Simulation summary

hexagonal GaP by the relaxation of a second structure type (r2SCAN) -> theoretical functional's gap in the rock-salt form 0.00 eV